rhombohedral InPO3 (space group R32, No. 155) / GGA-PBE / crystal density 5.217 g/cc / mean nearest-neighbour distance 2.114 angstrom / a-axis lattice constant 5.424 angstrom / lattice parameter c 14.53 angstrom / average P-site bond length (6 nearest neighbors) 2.112 angstrom
tetragonal ordered Hf0.5Ti0.5S2 (space group I-4m2, No. 119) / GGA-PBE / crystal density 4.417 g/cc / mean nearest-neighbour distance 2.446 angstrom / a-axis lattice constant 4.951 angstrom / lattice parameter c 10.88 angstrom / average S-site bond length (3 nearest neighbors) 2.480 angstrom
RuNiSi2 (space group Pmc21) / GGA-PBE / crystal density 6.918 g/cc / mean nearest-neighbour distance 2.351 angstrom / a-axis lattice constant 3.040 angstrom / length of lattice vector b 6.107 angstrom / lattice parameter c 5.583 angstrom / average Ru-site bond length (10 nearest neighbors) 2.607 angstrom
rhombohedral TaVGe2 (space group R-3m, No. 166) / GGA-PBE / crystal density 9.129 g/cc / mean nearest-neighbour distance 2.554 angstrom / a-axis lattice constant 3.672 angstrom / lattice parameter c 17.62 angstrom / average Ge-site bond length (6 nearest neighbors) 2.580 angstrom
trigonal ordered Ga0.625Al0.375Te (space group P3m1, No. 156) / PBE+D3(BJ) / crystal density 5.008 g/cc / mean nearest-neighbour distance 2.573 angstrom / a-axis lattice constant 4.072 angstrom / lattice parameter c 33.48 angstrom / average Te-site bond length (3 nearest neighbors) 2.679 angstrom
hexagonal Al3Hg (space group P-6m2, No. 187) / GGA-PBEsol / crystal density 6.499 g/cc / mean nearest-neighbour distance 2.842 angstrom / a-axis lattice constant 3.008 angstrom / lattice parameter c 9.178 angstrom / average Hg-site bond length (12 nearest neighbors) 2.979 angstrom
tetragonal ordered CdSe0.4Te0.6 (space group I-4m2, No. 119) / GGA-PBE / crystal density 5.432 g/cc / mean nearest-neighbour distance 2.774 angstrom / a-axis lattice constant 4.581 angstrom / lattice parameter c 32.13 angstrom / average Cd-site bond length (4 nearest neighbors) 2.799 angstrom
NdMnO3 (space group Pm-3m) / GGA-PBEsol (remark: not the ground state) / crystal density 7.499 g/cc / mean nearest-neighbour distance 2.056 angstrom / a-axis lattice constant 3.797 angstrom / average Mn-site bond length (6 nearest neighbors) 1.898 angstrom
Cu3Au-type PtNi3 / GGA-PBEsol / crystal density 13.21 g/cc / mean nearest-neighbour distance 2.546 angstrom / a-axis lattice constant 3.600 angstrom / average Pt-site bond length (12 nearest neighbors) 2.546 angstrom [experiment: a = 3.65 Å (L1_2)]
cubic ZnBi3N (space group Pm-3m, No. 221) / GGA-PBE / crystal density 9.605 g/cc / mean nearest-neighbour distance 2.686 angstrom / a-axis lattice constant 4.961 angstrom / average Bi-site bond length (2 nearest neighbors) 2.481 angstrom
orthorhombic FeSnGe (space group Ima2, No. 46), collinear AFM, moments changing sign from one (100) plane to the next / GGA-PBEsol / crystal density 8.703 g/cc / mean nearest-neighbour distance 2.573 angstrom
cubic Co7Zr4Ge6 (space group Im-3m, No. 229), (001)-plane biaxial strain: -0.8% / GGA-PBEsol / crystal density 8.638 g/cc / mean nearest-neighbour distance 2.475 angstrom / shortest Co nearest-neighbour distance 2.387 angstrom / d_max from Co to its first coordination shell 2.498 angstrom / strain along the (001) plane normal 0.645 %
orthorhombic WVTi (space group Imma, No. 74) / GGA-PBE / crystal density 9.711 g/cc / mean nearest-neighbour distance 2.705 angstrom / a-axis lattice constant 5.082 angstrom / length of lattice vector b 5.238 angstrom / lattice parameter c 7.263 angstrom / average Ti-site bond length (16 nearest neighbors) 3.054 angstrom
tetragonal Ga2Sc2As3N (space group I4/mmm, No. 139) / GGA-PBEsol / crystal density 5.553 g/cc / mean nearest-neighbour distance 2.343 angstrom / a-axis lattice constant 5.031 angstrom / lattice parameter c 11.06 angstrom / mean radius of the first coordination shell around the gallium site 1.974 angstrom
trigonal W2Sn2Se5Te3 (space group P3m1, No. 156) / rev-vdW-DF2 / crystal density 7.630 g/cc / mean nearest-neighbour distance 2.731 angstrom / a-axis lattice constant 3.570 angstrom / lattice parameter c 27.27 angstrom / average Sn-site bond length (6 nearest neighbors) 2.870 angstrom
rhombohedral In2PBr (space group R3m, No. 160) / PBE+D3(BJ) / crystal density 4.394 g/cc / mean nearest-neighbour distance 2.713 angstrom / a-axis lattice constant 4.204 angstrom / lattice parameter c 25.22 angstrom / mean radius of the first coordination shell around the indium site 2.763 angstrom